First-principles data

## orthorhombic Ga₂PtHf [Cmcm, #63]
SCAN results
calculated band gap: 0.00 eV

## rhombohedral Ge₂S₃ [R3̄, #148], -2% [0001] uniaxial strain
rVV10 results
remark: without LO-TO splitting
top optical phonon: 274 cm-1

## tetragonal Ge₁₃C [I4̄m2, #119], -1% biaxial strain parallel to (001)
PBEsol results
lowest optical phonon at the zone centre (negative if imaginary): 47.57 cm⁻¹

## orthorhombic Sr₂OIBr [Ima2, #46]
PBEsol results
calculated smallest direct gap: 3.429 eV

## orthorhombic Al₂Fe₃Mn [Cmmm, #65]
PBEsol results
lattice constant a: 3.991 Å
lattice constant b: 11.91 Å
lattice constant c: 2.789 Å
density: 6.924 g/cm³
mean distance to the nearest neighbour: 2.397 Å
mean distance from Mn to its 8 nearest neighbours: 2.402 Å

## Ba2SrSc [Pmmm]
PET-MAD-S 1.6 (machine-learned potential) results
bulk modulus: 13 GPa

## tetragonal RuSc₄Mg₃ [P4/mmm, #123]
r2SCAN results
calculated band gap: 0.00 eV

## wurtzite BeS, +2% biaxial strain parallel to (0001)
PBEsol results
lowest optical phonon at the zone centre (negative if imaginary): 160.2 cm⁻¹
mean lattice thermal conductivity at 300 K: 102.6 W/(m K)
lattice thermal conductivity across the c axis at 300 K: 101.8 W/(m K)
lattice thermal conductivity along the c axis at 300 K: 104.1 W/(m K)
mean lattice thermal conductivity at 300 K with a single isotope of each element: 108.6 W/(m K)

## BaNiSn2Ge [I4mm]
r2SCAN results
phonon-limited resistivity at 300 K: 26.2 μΩ cm

## Ba2AuCu [R3m]
optB88-vdW results
energy of formation: -0.45 eV/atom

## trigonal SnHf₂S₆ [P3̄m1, #164], 1.5 GPa
PET-MAD-S 1.6+D3(BJ) (machine-learned potential) results
remark: without LO-TO splitting
top optical phonon: 374 cm-1

## SrCuCl4 [I4/mcm]
HSE06 results
remark: not the ground state
lattice constant a: 6.924 Å
lattice constant c: 12.69 Å
density: 3.199 g/cm³
mean distance to the nearest neighbour: 2.413 Å
mean distance from Cu to its 4 nearest neighbours: 2.291 Å